First-principles data

[HSE06 on r2SCAN geometries] reduced-density amorphous InGaZnO4 (ρ = 5.53 g cm⁻³), Ga atom (bonded to 4 O; 2.71 Å from the defect) at an O vacancy holding two H (charge +2; as one H on metal and a hydroxyl; the missing O was bonded to 1 In, 1 Ga and 1 Zn; nearest metals Zn at 1.9 Å, In at 2.1 Å, Ga at 2.7 Å, Zn at 3.4 Å and Zn at 3.4 Å) (remark: such values missed their lab check; a learned potential made the glass): quadrupole coupling C_Q of ⁷¹Ga = 22.0 MHz